Computed values

ordered Mg₀.₅Cd₀.₂₅Zn₀.₂₅O (#8), In substituting for Cd (InCd) (site 2 of 2), 1 in 4
functional: DFT (r2SCAN)
lattice constant a: 20.32 Å
lattice constant b: 3.093 Å
lattice constant c: 5.408 Å
mean distance from the doped site to its 6 nearest neighbours: 2.206 Å
change in volume per atom: 1.154 %

ordered Mo₀.₂₅W₀.₇₅Se₀.₅Te₁.₅ (#25)
functional: PET-OMat-S (machine-learned potential)
remark: doubtful: it includes the strain energy of another functional's geometry
energy of mixing from Mo2SeTe3 and W2SeTe3 in the Pmm2 structure: 6.365 meV/atom

AlIn₅Te₃Se₃, two-dimensional structure
functional: LAK
calculated band gap: 2.07 eV

zinc blende Si₀.₅Ge₀.₅, neutral Ge vacancy (VGe), 32-atom cell, Ge-rich
functional: DFT (PBEsol)
formation energy: 3.64 eV

GeCrTe₃, Al substituting for Cr (AlCr) in a sheet, 25% Al
functional: DFT (PBEsol)
height between the outermost atoms: 3.478 Å
mean distance from the doped site to its 6 nearest neighbours: 2.803 Å
change in area per atom: 0.688 %

ordered In₀.₅Ga₀.₂₅Al₀.₂₅N (#8), (010)-oriented surface, 5.0 Å film
functional: AM05
calculated band gap: 0.64 eV

Cs₂S₃ (#36), (100)-oriented surface, 11.4 Å film
functional: DFT (r2SCAN)
ionization potential: 4.29 eV

CdInGaSe4 (I-4)
functional: PBE+D3
electron effective mass: 0.12 m_e

ordered AlAs₀.₅Sb₀.₅ (#160), (11-20)-oriented surface, 8.5 Å film
functional: hybrid DFT (HSE06)
ionization potential: 5.48 eV

Cu₄OS (#215)
functional: DFT (PBEsol)
remark: without LO-TO splitting
highest zone-center phonon: 603 cm-1

CsCl (Pm-3m), (110) surface, 14.0 Å film
functional: PET-OMat-S (machine-learned potential)
surface energy: 0.14 J/m2

CoPt (#12), (001)-oriented surface, 4.4 Å film
functional: DFT (PBEsol)
density of states within about 0.2 eV of the Fermi level: 1.196 states/eV per atom
spin polarisation near the Fermi level: -70.44 %
largest spin moment on one atom: 1.968 μB

TaNbWSe₂S₄ (#8)
functional: PBE+D3(BJ)
volume: 19.0 Å³/atom

C54 TiSi₂, (001)-oriented surface, 12.8 Å film
functional: DFT (PBE)
surface energy: 1.93 J/m2

InN (#216), neutral N self-interstitial (Nᵢ), 32-atom cell, N-rich
functional: DFT (PBEsol)
formation energy: 3.35 eV

BaAl₄ (#139), (100)-oriented surface, 13.6 Å film
functional: DFT (PBEsol)
remark: doubtful
density of states within about 0.2 eV of the Fermi level: 0.375 states/eV per atom

HfO2 (P42/nmc), under -3% of biaxial strain in the (001) plane
functional: hybrid DFT (HSE06)
calculated widest gap near the Fermi level: 6.375 eV
calculated gap between filled and empty levels: 6.375 eV
expt.: unstrained HfO2 (phase not stated): band gap = 6.0 eV

Al (Fm-3m), (001) surface, 4.0 Å film
functional: r2SCAN+D4
surface energy: 1.27 J/m2
expt.: Al (Fm-3m): mean surface energy = 0.98 J/m² (crystal-vapor)

B2 MgLi (#221), (110)-oriented surface, 4.8 Å film
functional: DFT (PBEsol)
calculated band gap: 0.00 eV

Al6CoNi2 (P-31m)
functional: DFT (r2SCAN)
density of states within about 0.4 eV of the Fermi level: 0.549 states/eV per atom

ordered Al₂Sn₀.₅Si₀.₅O₅ (#38)
functional: DFT-LDA
calculated band gap: 3.64 eV

sphalerite-type CdTe, (110)-oriented surface, 11.4 Å film
functional: hybrid DFT (HSE06)
ionization potential: 5.69 eV
expt.: ionisation energy = 5.78 eV ((110) face, photothreshold)

ZrSnS₄ (#74), (110)-oriented surface, 7.6 Å film
functional: DFT (PBE)
surface energy: 0.33 J/m2

Zn2C (P42/mnm), (001) surface, 6.6 Å film
functional: DFT (r2SCAN)
density of states within about 0.2 eV of the Fermi level: 0.196 states/eV per atom